Calculations on indium on the arsenic site near the HfO2/indium-terminated InAs(001) interface (depth 8.2 Å into InAs from interface 1 (top cation-terminated InAs(001)/HfO2 interface), bonded to 4 In) with HISS (remark: one site in one model; the same calculation in HSE06 missed its lab check) yield a thermodynamic charge transition level ε(+1/0) referenced to the InAs valence band maximum of 0.32 eV.

Calculations on an As-vacancy defect close to the Al2O3-on-InAs(001) interface (InAs termination: In) (depth 2.0 Å into InAs from interface 1 (top cation-terminated InAs(001)/Al2O3 interface), bonded to 4 In) with TASK (remark: one site in one model; one charge is only metastable; includes a wider rearrangement of the stack; not converged with the cell's size; the same calculation in HSE06 missed its lab check) yield a thermodynamic charge transition level ε(-2/-3) referenced to the InAs valence band maximum of 1.14 eV.